Computed values

crystal & space group & case & theory & result & observed \\
\hline
ordered Zr0.25Ti0.75 & Cmcm & - & r²SCAN & shear modulus 45.5 GPa; Young's modulus 120 GPa; Poisson ratio 0.32; density 5.16 g/cm³; hydrostatic bulk modulus 108 GPa; universal anisotropy index 0.04 & - \\
MgTi4Ru5 & P4/mmm & - & r²SCAN & absorption of a small sphere in water (400 to 700 nm) 7.0 μm²/μm³; absorption of a small sphere in water (700 to 1350 nm) 4.7 μm²/μm³ & - \\
Hf3Ti3In2 & Pmmm & - & r²SCAN & log moment slope with log volume 2.88; hydrostatic bulk modulus 101 GPa & - \\
Ba2PbZrO6 & Fm-3m & - & r²SCAN & mean Bader charge (Ba) 1.60 e; mean Bader charge (Pb) 2.16 e; mean Bader charge (Zr) 2.63 e; mean Bader charge (O) -1.33 e & - \\
K2Y2PuS6 & C2/m & - & HSE06 & calculated band gap 2.05 eV & - \\
NaLi2RuH5 & Immm & 99Ru Mössbauer parameters & r²SCAN & isomer shift against Ru metal (Ru) -0.40 mm/s; quadrupole coupling (Ru) 1.10 mm/s; field gradient Vzz (Ru) 14.2 ×10²¹ V/m²; field gradient's asymmetry (Ru) 0.48 & - \\
YHfPt2 & P21/m & - & r²SCAN & unscreened plasma energy of free electrons 3.63 eV; least unscreened plasma energy over polarisations 2.89 eV; lowest plasmon 13.62 eV; plasmonic quality −ε1/ε2 at 633 nm 0.13; sunlight absorbed by an opaque piece 44 %; daylight through a 10 nm film 27 % & - \\
Y8ZnAl2 & C2/m & - & r²SCAN & electrons per atom (filled shells, Y 4d) 2.1; band centre from the Fermi level (filled shells, Y 4d) -1.20 eV; electrons per atom (filled shells, Zn 3d) 9.9; band centre from the Fermi level (filled shells, Zn 3d) -7.23 eV; electrons per atom (filled shells, Al 3p) 2.5; band centre from the Fermi level (filled shells, Al 3p) -1.68 eV & - \\
Ca2Au4AlSi3 & P-4m2 & - & r²SCAN & quadrupole coupling size (Al) 6.16 MHz; highest NQR line (Al) 1.85 MHz & - \\
La3ZnN & R-3c & - & r²SCAN+rVV10 & colour CIELAB (L*) 79; colour CIELAB (a*) -4; colour CIELAB (b*) 3; colour CIELAB (C*) 5 & - \\
Y3Ni2Ga7 & Cmmm & - & r²SCAN & field gradient Vzz (Ni) -1.65 ×10²¹ V/m²; field gradient's asymmetry (Ni) 0.00; quadrupole coupling size (Ni) 6.46 MHz; highest NQR line (Ni) 3.23 MHz & - \\
SrTi(AsO4)2 & C2/m & - & r²SCAN & mean Bader charge (Sr) 1.72 e; mean Bader charge (Ti) 2.43 e; mean Bader charge (As) 2.86 e; mean Bader charge (O) -1.23 e & - \\
LaCo2Al2B & P4/mmm & - & r²SCAN & resistivity times mean free path along worst axis 21.7 ×10⁻¹⁶ Ω m²; spin polarisation of current 57 % & - \\
Sr5In4Ga & P4/mmm & - & r²SCAN & interband ε2 (3 eV) 5.0; interband ε2 (5 eV) 4.5 & - \\
SrSeO4 & I41/a & - & r²SCAN + spin-orbit coupling & r2SCAN gap with the coupling 4.57 eV & - \\
YMgZnIn & F-43m & - & r²SCAN & wavelength (dip in reflectance) 740 nm; reflectance (dip in reflectance) 43 % & - \\
Ti4Fe2In5 & P2/m & - & r²SCAN & resistivity times mean free path along worst axis 66.2 ×10⁻¹⁶ Ω m² & - \\
La3Re2O9 & P-1 & - & r²SCAN shifted to the HSE06 gap & refractive index at 589 nm (at 18° from a) 2.32; refractive index at 589 nm (at 53° from c) 2.53; refractive index at 589 nm (at 41° from c) 2.91 & - \\
HfFe6P4 & P-6m2 & - & r²SCAN & nearest neighbours (Fe–P) 2.18 Å; nearest neighbours (Hf–P) 2.71 Å & - \\
Sr2NiCu3Sb4 & P-4m2 & - & r²SCAN & states at Fermi level with spin-orbit coupling 0.41 per eV per atom & - \\
CuInSnSe4 & Imma & - & HSE06 & calculated least direct gap 0.82 eV; calculated band gap with spin-orbit coupling 0.51 eV; calculated least direct gap with spin-orbit coupling 0.70 eV & CuInSnSe4 (tetragonal): band gap = 0.71 eV \\
MgVPd4 & P4/mmm & - & r²SCAN & states at the Fermi level per eV per atom of its element (V 3d) 1.71; states at the Fermi level per eV per atom of its element (Pd 4d) 0.43 & - \\
Nb4Rh5Zn & P4/mmm & - & r²SCAN & formation energy -0.47 eV per atom & - \\
Na2Sc3Cl8 & Cm & - & r²SCAN & magnetic moment 0.00 μB per atom & - \\